1. low-cristobalite SiO$_2$(101) carrying 4.9 single silanol (≡Si–OH) sites per nm², etch step (*O)3SiF + HF(g) → (*O)2SiF2 + *OH (HF breaking the Si-O back bond; biaxially strained by -4%), 1.50 nm² supercell: HSE06-D3(BJ)//r2SCAN+rVV10 (remark: r2SCAN+rVV10 missed its lab check on barriers) activation energy E$_a$ with respect to the adsorbed reactant state 1.73 eV, transition state energy E$_{TS}$ referenced to the free reactants 1.09 eV, reverse activation energy 0.79 eV
2. amorphous indium gallium oxide with an atomic In:Ga ratio of 2:1, O atom (bonded to 2 In and 2 Ga at 1.85 to 2.64 Å), defect-free quenched configuration #7: LAK on r2SCAN geometries (remark: such values missed their lab check; a learned potential made the glass) ¹⁷O quadrupolar coupling constant C_Q 3.34 MHz
3. interstitial Pt solute atom in hydrogen-containing amorphous silicon nitride (SiN:H, 20% H), defect charge +4, E$_F$ at mid-gap, mean over cells (lowest-energy site in each): r2SCAN+rVV10 on r2SCAN geometries (remark: not checked against measurements; the glass is a bond-switching model; charge or spin leaves the guest in some cells; the guest binds to a flaw of the glass in some cells) solution energy with respect to elemental bulk Pt 8.99 eV, dissolution energy with respect to a free Pt atom 2.88 eV
4. a free-standing (0001) film of 6 cation layers cut from wurtzite (P63mc) ZnO, 2×2 cell, with 1 × (O²⁻ added on the positive face and O²⁻ taken off on the negative face) per 36 Å² cell: r2SCAN+rVV10 (remark: not checked against measurements) ⟨d$_{bond}$⟩ in cation layer 1 from the P+ face 1.988 angstrom, ⟨d$_{bond}$⟩ in cation layer 2 from the P+ face 1.978 angstrom, ⟨d$_{bond}$⟩ in cation layer 3 from the P+ face 1.972 angstrom, ⟨d$_{bond}$⟩ in cation layer 4 from the P+ face 1.971 angstrom, ⟨d$_{bond}$⟩ in cation layer 5 from the P+ face 1.970 angstrom, ⟨d$_{bond}$⟩ in cation layer 6 from the P+ face 1.899 angstrom
5. interstitial H near the interface of Si2N2O on Si(001), 4.5 Å into the amorphous Si2N2O from interface 2, bonded to 1 N at charge +1, bonded to 1 N at charge -1: HISS (remark: one site in one model; one charge is only metastable; its rebonding leaves an atom further out short of a bond; the H stays a proton, with its electrons on the stack's own atoms; its depth differs with its charge; the same calculation in HSE06 missed its lab check) ε(+1/-1) − E$_{VBM}$, Si 1.92 eV, ε(0/-1) − E$_{VBM}$, Si -0.46 eV
6. amorphous InGaZnO_x (In/Ga/Zn molar ratio 1/2/1), O atom (neighbours Ga at 1.81 Å (which has 4 O), Zn at 1.83 Å (3 O), Zn at 1.96 Å (4 O); 2.87 Å from the defect) at an O vacancy (charge +2; the missing O was bonded to 1 In, 1 Ga and 1 Zn; nearest metals Zn at 2.4 Å, Ga at 2.8 Å, In at 2.9 Å, Ga at 3.1 Å and Ga at 3.2 Å): DFT-r2SCAN (remark: not checked against measurements; a learned potential made the glass; without the cell's charged background, about 0.2 eV higher per unit of positive charge; with the core hole its sign may differ) O 1s binding energy shift in the initial-state approximation, relative to the O mean in the pristine film 0.32 eV, initial-state ΔBE(O 1s) vs. the same atom without the defect 0.69 eV
7. monoclinic gallia, Ca$_\text{Ga}$–F$_\text{O}$ pair, defect charge 0, 3-fold O site (O–Ga 1.84–1.94 Å) and 6-fold Ga site (Ga–O 1.94–2.07 Å): DFT-r2SCAN Bader charge of one O atom 2.4 Å from the defect center -1.32 e, Bader charge of one Ga atom 2.5 Å from the defect center 2.00 e, mean Bader charge on 2 O atoms at 2.5 Å from the defect centre -1.33 e, Bader charge of one Ga atom 2.6 Å from the defect center 1.93 e, Bader charge of one O atom 2.7 Å from the defect center -1.32 e, Bader charge of one O atom 2.8 Å from the defect center -1.29 e
8. gaseous WCp(CO)2(NO), name: dicarbonyl(cyclopentadienyl)(nitrosyl)tungsten: binary-encounter-Bethe (BEB) theory on G0W0 levels//ωB97X-D3(BJ) (remark: not checked against measurements) Maxwellian-averaged ionization rate coefficient at an electron temperature of 2 eV 1.3e-15 m³/s, Maxwellian-averaged ionization rate coefficient at an electron temperature of 3 eV 7.8e-15 m³/s, Maxwellian-averaged ionization rate coefficient at an electron temperature of 5 eV 4.1e-14 m³/s, Maxwellian-averaged ionization rate coefficient at an electron temperature of 10 eV 1.9e-13 m³/s